Crystal & Symmetry & Case & measured & Theory & Remark & Result \\
\hline
ordered In$_2$Ga$_{0.5}$Al$_{0.5}$Pd & P$\bar{6}$m2 & - & - & mBEEF & doubtful: it includes the strain energy of another functional's geometry & enthalpy of formation -0.3 eV atom⁻¹ \\
Mg3Sn3Se2Te4 & C2/m & +3% uniaxial strain along [001], other dimensions held & - & hybrid DFT (HSE06) & - & calculated band gap 0.4 eV \\
TaPdTe4 & Cm & on the lattice of VPdTe4 & - & r2SCAN+rVV10 & - & average nearest-neighbor distance 2.696 Å; mean bond length between the Ta site and its 6 nearest neighbours 2.784 Å \\
CdPbSn$_4$Se$_6$ & C2/m & - & - & MACE-MPA-0 (machine-learned potential) & without LO-TO splitting & highest-frequency Γ mode without LO–TO splitting 142 cm^-1 \\
Hf$_6$N$_6$TeS$_2$ & P$\bar{3}$1m & - & - & PET-MAD-S 1.6 (machine-learned potential) & - & C$_{44}$ 87.87 GPa; ν (Hill average) 0.287; polycrystalline longitudinal sound velocity 5.180 km s⁻¹; polycrystalline transverse sound velocity 2.832 km s⁻¹; θ$_D$^el 381.2 K \\
Mg$_6$YLu & P4/mmm & - & - & PET-OMAD-S (machine-learned potential) & - & C$_{44}$ 38.91 GPa; ν (Hill average) 0.318; polycrystalline longitudinal sound velocity 4.262 km s⁻¹; polycrystalline transverse sound velocity 2.203 km s⁻¹; θ$_D$^el 253.5 K \\
Al$_2$Se$_3$ & I4$_1$md & - & - & MACE-MPA-0 (machine-learned potential) & - & C$_{44}$ 13.32 GPa; ν (Hill average) 0.299; polycrystalline longitudinal sound velocity 3.498 km s⁻¹; polycrystalline transverse sound velocity 1.871 km s⁻¹; θ$_D$^el 203.9 K \\
InZnAsSe & R3m & +1.5% biaxial strain in the (0001) plane & - & hybrid DFT (HSE06) & - & ε$_⊥$ (normal to the (0001) plane) -0.882 % \\
In$_2$Ni$_{12}$CrV & I4/mmm & - & - & DFT (r2SCAN) & - & cell volume per atom 12 Å^3/atom \\
Ti3NbCu2 & P4/mmm & - & - & OFR2 & - & enthalpy of formation 0.0 eV atom⁻¹ \\
Ti$_6$CSb & R$\bar{3}$ & - & - & optB88-vdW & - & electronic DOS in a window of about ±0.2 eV centered on the Fermi energy 0.695 states/eV per atom \\
Ti$_2$ZrMoO$_8$ & P422 & - & - & DFT (r2SCAN) & - & calculated density 5.580 g/cm3; average nearest-neighbor distance 1.936 Å; unit-cell edge length a 5.005 Å; unit cell dimension c 4.881 Å; mean bond length between the Mo site and its 8 nearest neighbours 2.150 Å \\
ordered NaTaSe$_{1.5}$S$_{0.5}$ & P3m1 & +2% biaxial strain in the (0001) plane, other dimensions held & - & MGGAC & - & hole effective mass m$_h$* harmonically averaged over directions 0.616 m_e \\
Ag$_2$Au$_3$Co$_3$ & Pm & - & - & DFT (r2SCAN) & - & calculated band gap 0.0 eV \\
C$_2$MgN$_2$Se$_2$ & P2$_1$/c & - & - & rVV10 & - & electron effective mass m* 1.23 m_e \\
W$_2$PbSrO$_8$ & I$\bar{4}$ & - & - & r2SCAN+rVV10 & - & electron effective mass m* 1.35 m_e \\
TaCo5 & Cmmm & spins ferromagnetic & - & DFT (PBEsol) & - & enthalpy of formation -0.1 eV atom⁻¹ \\
ZrCu$_3$LiTe$_4$ & P$\bar{4}$3m & - & - & r2SCAN-L & - & calculated band gap 1.5 eV \\
InSbSSe$_2$ & P3m1 & +0.5% uniaxial strain along [11-20] & - & DFT (LDA) & - & electron effective mass m* 0.18 m_e \\
Pd$_2$B & I4/mcm & - & - & DFT (PBEsol) & - & electronic DOS in a window of about ±0.2 eV centered on the Fermi energy 0.391 states/eV per atom \\
zircon (ZrSiO$_4$) & - & +2% biaxial strain in the (110) plane & unstrained ZrSiO4 (body-centred tetragonal, I41/amd): band gap 6.5 eV (approximate experimental value) & DFT (r2SCAN) & - & calculated band gap 5.1 eV \\
HfS$_3$ & Cmcm & - & - & rev-vdW-DF2 & - & cell volume per atom 21 Å^3/atom \\
Sn$_3$MoSe$_8$ & P3m1 & - & - & DFT (LDA) & - & calculated band gap 0.0 eV \\
BiCdBaNa & F$\bar{4}$3m & - & - & AM05 & - & cell volume per atom 33 Å^3/atom \\